With r²SCAN+rVV10, we obtain for hexagonal MoTe$_{2}$ (0001) on top of tetragonal ScVO$_{4}$ (100) an interfacial work of separation of 0.34 J m⁻², a smallest cross-interface atomic separation of 3.18 angstrom and an interface dipole Δ of -0.26 eV.
With r²SCAN+rVV10, we obtain for tetragonal SnO$_{2}$ (110) on top of tetragonal Ca$_{4}$Sb$_{2}$O (001) an interfacial work of separation of 1.18 J m⁻², a smallest cross-interface atomic separation of 2.22 angstrom and an interface dipole Δ of 1.45 eV.
Calculations on NiGe(101)/Ge(111) junction with La replacing Ni at the interface (1.79×10¹⁴ per cm²) with r²SCAN (remark: another sort of site lies lower; a lone dopant may differ; an idealized interface; this method failed its lab check) yield a segregation energy from bulk NiGe of -3.30 eV and a Δφ$_{Bn}$, doped minus clean interface of 0.03 eV.
Calculations on a CaSi contact on ZnO (000-1) with r²SCAN yield a specific interface energy γ$_{i}$ of -3.71 J m⁻².
With r²SCAN with HSE06 band edges, we obtain for a Hf$_{2}$Au contact on O-terminated diamond (100) (remark: this method failed its lab check) an E$_{c}$ − E$_{F}$ at the interface of 3.44 eV and an E$_{F}$ − E$_{v}$ at the interface of 1.85 eV.
With r²SCAN+rVV10, we obtain for P-3m1 Ti2O(01-11) on P6/mmm NbAu2(10-10) an interfacial work of separation of 3.87 J m⁻², a smallest cross-interface atomic separation of 2.21 angstrom and a contact potential of -0.46 eV.
With r²SCAN, we obtain for Ir3Sb on amorphous HfO2 (remark: a learned potential made the glass) a separated-electrode WF of 4.526 eV and an ideal work of separation with unrelaxed surfaces of 0.281 J m⁻².
Calculations on amorphous P2O5 on Si3Ge with r²SCAN (remark: a learned potential made the glass; this method failed its lab check) yield a dielectric layer mass density of 1.923 g/cm^3 and a gate dielectric optical permittivity ε$_{opt}$ of 1.993.
With r²SCAN with HSE06 band edges, we obtain for a NbRh contact on α-Ga$_{2}$O$_{3}$ (11-20) (remark: this method failed its lab check) an E$_{c}$ − E$_{F}$ at the interface of 0.75 eV and an E$_{F}$ − E$_{v}$ at the interface of 3.87 eV.
Calculations on a tetragonal CdZnTe$_{2}$ (100) [zincblende (110)]/chalcopyrite-type ZnSnSb$_{2}$ (110) heterostructure with r²SCAN+rVV10 (remark: not checked against measurements) yield a valence band lineup (CdZnTe$_{2}$ measured from ZnSnSb$_{2}$) of -0.70 eV and a conduction band lineup (CdZnTe$_{2}$ measured from ZnSnSb$_{2}$) of 0.36 eV.
Calculations on the X2 oxyorthosilicate-structured Y$_{2}$SiO$_{5}$ (−111)/Os (0001) interface with r²SCAN+rVV10 yield an interfacial separation of 2.13 angstrom.
Calculations on I4/mmm Cs2HgO2(001) on I4/mmm Ba4Sb2O(001) with r²SCAN+rVV10 with HSE06 band edges yield a valence band lineup (Cs$_{2}$HgO$_{2}$ measured from Ba$_{4}$Sb$_{2}$O) of -1.86 eV and a conduction band lineup (Cs$_{2}$HgO$_{2}$ measured from Ba$_{4}$Sb$_{2}$O) of 0.60 eV.